Calculated properties

Crystal & Space group & System & Method & Result \\
\hline
Mn2FeInN & P4/mmm & neutral In vacancy, 30-atom cell & PBEsol+DMFT & max. long-lived d moment (PM state) 3.424 Bohr magnetons; instantaneous d-shell moment (maximum over sites) 3.612 Bohr magnetons \\
Nb2Si3C5 & P3m1 & neutral C vacancy (site 2 of 5), 40-atom cell & PBEsol+DMFT & max. long-lived d moment (PM state) 0.143 Bohr magnetons; instantaneous d-shell moment (maximum over sites) 1.663 Bohr magnetons \\
Ti3Cu2O & P4132 & Ni substituting for Cu, 1 in 8 & PBEsol+DMFT & max. long-lived d moment (PM state) 0.279 Bohr magnetons; instantaneous d-shell moment (maximum over sites) 1.644 Bohr magnetons \\
Ag$_{2}$GaBO$_{4}$ & I$\bar{4}$ & Ni incorporated on the Ag sublattice (NiAg) (site 2 of 2), 12.5% Ni-doped & PBEsol+DMFT & max. long-lived d moment (PM state) 0.982 Bohr magnetons; instantaneous d-shell moment (maximum over sites) 1.023 Bohr magnetons \\
Ni$_{4}$S & P$\bar{4}$2$_{1}$c & - & PBEsol+DMFT & max. long-lived d moment (PM state) 0.127 Bohr magnetons; instantaneous d-shell moment (maximum over sites) 0.989 Bohr magnetons; mass enhancement m*/m 1.619 \\
TaFeB4 & P6/mmm & (11-20) surface, 7.7 Å film & PBEsol+DMFT & max. long-lived d moment (PM state) 0.866 Bohr magnetons; instantaneous d-shell moment (maximum over sites) 1.852 Bohr magnetons; mass enhancement m*/m 1.769 \\
D019 MoCo3 & P63/mmc & Re substituting for Mo, 16.7% Re & PBEsol+DMFT & max. long-lived d moment (PM state) 0.239 Bohr magnetons; instantaneous d-shell moment (maximum over sites) 1.765 Bohr magnetons \\
Ni3AuSn6 & C2/m & - & PBEsol+DMFT & max. long-lived d moment (PM state) 0.046 Bohr magnetons; instantaneous d-shell moment (maximum over sites) 0.956 Bohr magnetons; mass enhancement m*/m 1.117 \\